DFT results

LAK on r2SCAN geometries gives a Zn atom (bonded to 4 O; 3.25 Å from the defect) at interstitial H (charge -1; as a hydroxyl; nearest metals Zn at 2.7 Å, In at 2.8 Å, Ga at 2.8 Å, In at 3.0 Å and Zn at 3.1 Å) in low-density amorphous InGaZnO4 (5.24 g/cm³) (remark: such values missed their lab check; a learned potential made the glass; metals trap two of the electrons, and in HSE06 such forms are almost never as stable as charge +1; includes a lasting rearrangement of the glass; the sign means little, as η is near 1) a ⁶⁷Zn NMR quadrupolar coupling parameter C_Q of -11.3 MHz.